Simulation summary

When the gas-phase reaction B(OEt)3 + H2O → B(OH)(OEt)2 + EtOH is calculated with transition-state theory on r2SCAN-D4//PBE0-D3(BJ) (remark: not checked against measurements; the barrier from the reactants' complex may be much higher), the decadic logarithm of the rate per molecule (s⁻¹) at T = 200 °C with 100 Pa of the co-reactant is -7.0, the decadic logarithm of the rate per molecule (s⁻¹) at T = 300 °C with 100 Pa of the co-reactant is -5.4 and the decadic logarithm of the rate per molecule (s⁻¹) at T = 400 °C with 100 Pa of the co-reactant is -4.3.
When the gas-phase reaction Hf(NEtMe)4 + H2O → Hf(NEtMe)3(OH) + HNEtMe is calculated with transition-state theory on PBE0-D3(BJ) (remark: not checked against measurements; the reactants first form a complex; the barrier from the reactants' complex may be much higher), the decadic logarithm of the rate per molecule (s⁻¹) at T = 200 °C with 100 Pa of the co-reactant is 3.9, the decadic logarithm of the rate per molecule (s⁻¹) at T = 300 °C with 100 Pa of the co-reactant is 3.5 and the decadic logarithm of the rate per molecule (s⁻¹) at T = 400 °C with 100 Pa of the co-reactant is 3.3.
When the gas-phase reaction PCl3 + H2O → PCl2(OH) + HCl is calculated with transition-state theory on CCSD(T)//PBE0-D3(BJ) (remark: not checked against measurements; the barrier from the reactants' complex may be much higher), the decadic logarithm of the rate per molecule (s⁻¹) at T = 200 °C with 100 Pa of the co-reactant is -18.0, the decadic logarithm of the rate per molecule (s⁻¹) at T = 300 °C with 100 Pa of the co-reactant is -14.4 and the decadic logarithm of the rate per molecule (s⁻¹) at T = 400 °C with 100 Pa of the co-reactant is -11.8.
We ran transition-state theory on CCSD(T)//PBE0-D3(BJ) on the gas-phase reaction AlEt3 + HF → AlEt2F + C2H6 (remark: not checked against measurements; the reactants first form a complex; the barrier from the reactants' complex may be much higher) and found that its decadic logarithm of the rate per molecule (s⁻¹) at T = 200 °C with 100 Pa of the co-reactant is 5.3, its decadic logarithm of the rate per molecule (s⁻¹) at T = 300 °C with 100 Pa of the co-reactant is 4.9 and its decadic logarithm of the rate per molecule (s⁻¹) at T = 400 °C with 100 Pa of the co-reactant is 4.6.
When the gas-phase reaction ZrI4 + NH3 → ZrI3(NH2) + HI is calculated with transition-state theory on ωB97M(2)//PBE0-D3(BJ) (remark: not checked against measurements; the barrier from the reactants' complex may be much higher), the decadic logarithm of the rate per molecule (s⁻¹) at T = 200 °C with 100 Pa of the co-reactant is -6.0, the decadic logarithm of the rate per molecule (s⁻¹) at T = 300 °C with 100 Pa of the co-reactant is -4.3 and the decadic logarithm of the rate per molecule (s⁻¹) at T = 400 °C with 100 Pa of the co-reactant is -3.1.
When the gas-phase reaction Ga(acac) + H2O → Ga(OH) + Hacac (acac: acetylacetonato) is calculated with transition-state theory on ωB97M-V (remark: not checked against measurements; the saddle lies below the separated products; the barrier from the reactants' complex may be much higher), the decadic logarithm of the rate per molecule (s⁻¹) at T = 200 °C with 100 Pa of the co-reactant is 0.9, the decadic logarithm of the rate per molecule (s⁻¹) at T = 300 °C with 100 Pa of the co-reactant is 1.2 and the decadic logarithm of the rate per molecule (s⁻¹) at T = 400 °C with 100 Pa of the co-reactant is 1.4.
When the gas-phase reaction SeMe2 + NH3 → SeMe(NH2) + CH4 is calculated with transition-state theory on CCSD(T)//ωB97M-V (remark: not checked against measurements; the barrier from the reactants' complex may be much higher), the decadic logarithm of the rate per molecule (s⁻¹) at T = 200 °C with 100 Pa of the co-reactant is -37.4, the decadic logarithm of the rate per molecule (s⁻¹) at T = 300 °C with 100 Pa of the co-reactant is -30.3 and the decadic logarithm of the rate per molecule (s⁻¹) at T = 400 °C with 100 Pa of the co-reactant is -25.3.
We ran transition-state theory on ωB97M(2)//PBE0-D3(BJ) on the gas-phase reaction Pd(hfac)2 + HF → PdF(hfac) + Hhfac (hfac: hexafluoroacetylacetonato) (remark: not checked against measurements; the saddle lies below the separated products; the barrier from the reactants' complex may be much higher) and found that its decadic logarithm of the rate per molecule (s⁻¹) at T = 200 °C with 100 Pa of the co-reactant is -9.9, its decadic logarithm of the rate per molecule (s⁻¹) at T = 300 °C with 100 Pa of the co-reactant is -6.2 and its decadic logarithm of the rate per molecule (s⁻¹) at T = 400 °C with 100 Pa of the co-reactant is -3.7.
When the gas-phase reaction RuCp(allyl)(CO) + NH3 → Ru(allyl)(NH2)(CO) + CpH is calculated with transition-state theory on CCSD(T)//PBE0-D3(BJ) (remark: not checked against measurements; the saddle lies below the separated products; the barrier from the reactants' complex may be much higher), the decadic logarithm of the rate per molecule (s⁻¹) at T = 200 °C with 100 Pa of the co-reactant is -18.8, the decadic logarithm of the rate per molecule (s⁻¹) at T = 300 °C with 100 Pa of the co-reactant is -15.1 and the decadic logarithm of the rate per molecule (s⁻¹) at T = 400 °C with 100 Pa of the co-reactant is -12.4.
We ran transition-state theory on r2SCAN-D4//PBE0-D3(BJ) on the gas-phase reaction SiPh(OMe)3 + NH3 → SiPh(NH2)(OMe)2 + MeOH (remark: not checked against measurements; the barrier from the reactants' complex may be much higher) and found that its decadic logarithm of the rate per molecule (s⁻¹) at T = 200 °C with 100 Pa of the co-reactant is -11.1, its decadic logarithm of the rate per molecule (s⁻¹) at T = 300 °C with 100 Pa of the co-reactant is -8.9 and its decadic logarithm of the rate per molecule (s⁻¹) at T = 400 °C with 100 Pa of the co-reactant is -7.3.
We ran transition-state theory on ωB97M-V//PBE0-D3(BJ) on the gas-phase reaction AsF3 + NH3 → AsF2(NH2) + HF (remark: not checked against measurements; the barrier from the reactants' complex may be much higher) and found that its decadic logarithm of the rate per molecule (s⁻¹) at T = 200 °C with 100 Pa of the co-reactant is -3.6, its decadic logarithm of the rate per molecule (s⁻¹) at T = 300 °C with 100 Pa of the co-reactant is -2.5 and its decadic logarithm of the rate per molecule (s⁻¹) at T = 400 °C with 100 Pa of the co-reactant is -1.7.
We ran transition-state theory on ωB97M-V//PBE0-D3(BJ) on the gas-phase reaction In(NEt2)3 + H2O → In(NEt2)2(OH) + HNEt2 (remark: not checked against measurements; the saddle lies below the separated products; the reactants first form a complex; the barrier from the reactants' complex may be much higher) and found that its decadic logarithm of the rate per molecule (s⁻¹) at T = 300 °C with 100 Pa of the co-reactant is 6.1 and its decadic logarithm of the rate per molecule (s⁻¹) at T = 400 °C with 100 Pa of the co-reactant is 5.4.
We ran transition-state theory on r2SCAN-D4//PBE0-D3(BJ) on the gas-phase reaction ZrI4 + H2O → ZrI3(OH) + HI (remark: not checked against measurements; the barrier from the reactants' complex may be much higher) and found that its decadic logarithm of the rate per molecule (s⁻¹) at T = 200 °C with 100 Pa of the co-reactant is 1.5, its decadic logarithm of the rate per molecule (s⁻¹) at T = 300 °C with 100 Pa of the co-reactant is 1.9 and its decadic logarithm of the rate per molecule (s⁻¹) at T = 400 °C with 100 Pa of the co-reactant is 2.2.
We ran transition-state theory on ωB97M(2)//PBE0-D3(BJ) on the gas-phase reaction SiEt4 + NH3 → SiEt3(NH2) + C2H6 (remark: not checked against measurements; the barrier from the reactants' complex may be much higher) and found that its decadic logarithm of the rate per molecule (s⁻¹) at T = 200 °C with 100 Pa of the co-reactant is -22.8, its decadic logarithm of the rate per molecule (s⁻¹) at T = 300 °C with 100 Pa of the co-reactant is -18.3 and its decadic logarithm of the rate per molecule (s⁻¹) at T = 400 °C with 100 Pa of the co-reactant is -15.1.
We ran transition-state theory on r2SCAN-D4//PBE0-D3(BJ) on the gas-phase reaction Ge(OiPr)4 + HF → GeF(OiPr)3 + iPrOH (remark: not checked against measurements; the barrier from the reactants' complex may be much higher) and found that its decadic logarithm of the rate per molecule (s⁻¹) at T = 200 °C with 100 Pa of the co-reactant is 1.7, its decadic logarithm of the rate per molecule (s⁻¹) at T = 300 °C with 100 Pa of the co-reactant is 1.9 and its decadic logarithm of the rate per molecule (s⁻¹) at T = 400 °C with 100 Pa of the co-reactant is 2.0.
We ran transition-state theory on ωB97M-V//PBE0-D3(BJ) on the gas-phase reaction GeEt4 + HF → GeEt3F + C2H6 (remark: not checked against measurements; the barrier from the reactants' complex may be much higher) and found that its decadic logarithm of the rate per molecule (s⁻¹) at T = 200 °C with 100 Pa of the co-reactant is -12.6, its decadic logarithm of the rate per molecule (s⁻¹) at T = 300 °C with 100 Pa of the co-reactant is -9.8 and its decadic logarithm of the rate per molecule (s⁻¹) at T = 400 °C with 100 Pa of the co-reactant is -7.8.
When the gas-phase reaction PMe3 + HF → PMe2F + CH4 is calculated with transition-state theory on PBE0-D3(BJ) (remark: not checked against measurements; the barrier from the reactants' complex may be much higher), the decadic logarithm of the rate per molecule (s⁻¹) at T = 200 °C with 100 Pa of the co-reactant is -23.1, the decadic logarithm of the rate per molecule (s⁻¹) at T = 300 °C with 100 Pa of the co-reactant is -18.4 and the decadic logarithm of the rate per molecule (s⁻¹) at T = 400 °C with 100 Pa of the co-reactant is -15.2.
We ran transition-state theory on r2SCAN-D4//PBE0-D3(BJ) on the gas-phase reaction Si(NMe2)4 + H2O → Si(NMe2)3(OH) + HNMe2 (remark: not checked against measurements; the barrier from the reactants' complex may be much higher) and found that its decadic logarithm of the rate per molecule (s⁻¹) at T = 200 °C with 100 Pa of the co-reactant is -8.2, its decadic logarithm of the rate per molecule (s⁻¹) at T = 300 °C with 100 Pa of the co-reactant is -6.4 and its decadic logarithm of the rate per molecule (s⁻¹) at T = 400 °C with 100 Pa of the co-reactant is -5.1.
When the gas-phase reaction YCp3 + NH3 → YCp2(NH2) + CpH is calculated with transition-state theory on ωB97M(2)//PBE0-D3(BJ) (remark: not checked against measurements; the saddle lies below the separated products; the barrier from the reactants' complex may be much higher), the decadic logarithm of the rate per molecule (s⁻¹) at T = 200 °C with 100 Pa of the co-reactant is -5.0, the decadic logarithm of the rate per molecule (s⁻¹) at T = 300 °C with 100 Pa of the co-reactant is -3.6 and the decadic logarithm of the rate per molecule (s⁻¹) at T = 400 °C with 100 Pa of the co-reactant is -2.6.
When the gas-phase reaction Sb(OiPr)3 + H2O → Sb(OH)(OiPr)2 + iPrOH is calculated with transition-state theory on CCSD(T)//PBE0-D3(BJ) (remark: not checked against measurements; the barrier from the reactants' complex may be much higher), the decadic logarithm of the rate per molecule (s⁻¹) at T = 200 °C with 100 Pa of the co-reactant is -2.8, the decadic logarithm of the rate per molecule (s⁻¹) at T = 300 °C with 100 Pa of the co-reactant is -2.0 and the decadic logarithm of the rate per molecule (s⁻¹) at T = 400 °C with 100 Pa of the co-reactant is -1.4.
We ran transition-state theory on ωB97M-V//PBE0-D3(BJ) on the gas-phase reaction Ir(Me-amd)(chd) + NH3 → Ir(NH2)(chd) + HMe-amd (Me-amd: N,N'-dimethylacetamidinato, chd: 1,3-cyclohexadiene) (remark: not checked against measurements; the saddle lies below the separated products; the reactants first form a complex; the barrier from the reactants' complex may be much higher) and found that its decadic logarithm of the rate per molecule (s⁻¹) at T = 200 °C with 100 Pa of the co-reactant is -0.8, its decadic logarithm of the rate per molecule (s⁻¹) at T = 300 °C with 100 Pa of the co-reactant is 0.9 and its decadic logarithm of the rate per molecule (s⁻¹) at T = 400 °C with 100 Pa of the co-reactant is 2.1.
We ran transition-state theory on ωB97M-V//PBE0-D3(BJ) on the gas-phase reaction BH3 + HF → BH2F + H2 (remark: not checked against measurements; the barrier from the reactants' complex may be much higher) and found that its decadic logarithm of the rate per molecule (s⁻¹) at T = 200 °C with 100 Pa of the co-reactant is -0.3, its decadic logarithm of the rate per molecule (s⁻¹) at T = 300 °C with 100 Pa of the co-reactant is 0.4 and its decadic logarithm of the rate per molecule (s⁻¹) at T = 400 °C with 100 Pa of the co-reactant is 0.8.
When the gas-phase reaction BiEt3 + NH3 → BiEt2(NH2) + C2H6 is calculated with transition-state theory on ωB97M(2)//PBE0-D3(BJ) (remark: not checked against measurements; the barrier from the reactants' complex may be much higher), the decadic logarithm of the rate per molecule (s⁻¹) at T = 200 °C with 100 Pa of the co-reactant is -18.4, the decadic logarithm of the rate per molecule (s⁻¹) at T = 300 °C with 100 Pa of the co-reactant is -14.6 and the decadic logarithm of the rate per molecule (s⁻¹) at T = 400 °C with 100 Pa of the co-reactant is -12.0.
When the gas-phase reaction ZrCp(NMe2)3 + H2O → ZrCp(NMe2)2(OH) + HNMe2 is calculated with transition-state theory on ωB97M-V//PBE0-D3(BJ) (remark: not checked against measurements; the reactants first form a complex; the barrier from the reactants' complex may be much higher), the decadic logarithm of the rate per molecule (s⁻¹) at T = 200 °C with 100 Pa of the co-reactant is 2.2, the decadic logarithm of the rate per molecule (s⁻¹) at T = 300 °C with 100 Pa of the co-reactant is 2.1 and the decadic logarithm of the rate per molecule (s⁻¹) at T = 400 °C with 100 Pa of the co-reactant is 2.1.